DFT results

Within PBEsol+DMFT, Pd2Pt [P-1] is found to have a highest long-lived on-site d-electron moment in the paramagnetic (PM) phase of 0.087 μB, a max. instantaneous d moment of 0.743 μB and an effective mass enhancement of 1.104. Within DFT-HSE06, a neutral vacancy on the Te sublattice (next to 4 Zn) in HgZn3STe3 [No. 38] (32-atom cell) is found to have a mean outward relaxation of the nearest neighbours around the defect of -0.120 Å and a maximum displacement of a host atom from its unrelaxed position of 1.356 Å. Within DFT-HSE06, a Pd substitutional on Cu (next to 8 Cu and 4 Pt) in Pt2AuCu5 [No. 139] (1 in 20) is found to have a substitution energy E_sub of -0.06 eV. A (10-10)-oriented surface of V2W [No. 164] (7.3 Å film) was studied in DFT-HSE06 (remark: doubtful: it includes the strain energy of another functional's geometry), where its γ_surf equals 3.12 J/m2. A (001)-oriented surface of Pt8Ge [No. 139] (5.9 Å film) was studied in SCAN+rVV10, where its average DOS within approximately ±0.2 eV of the Fermi level equals 1.098 states/eV per atom. Within optB88-vdW, the (110) surface of Sr2Rh [Fm-3m] (10.2 Å film) is found to have a calculated band-gap energy of 0.00 eV. An I substitutional on Te in Sr4BiTe3 [No. 221] (1 in 12) was studied in HSEsol, where its average DOS within approximately ±0.4 eV of the Fermi level equals 0.403 states/eV per atom. A Hg substitutional on Al (site 4 of 6) in ScAl3N4 [No. 156] (1 in 18) was studied in DFT-r2SCAN, where its substitution energy E_sub equals 6.80 eV.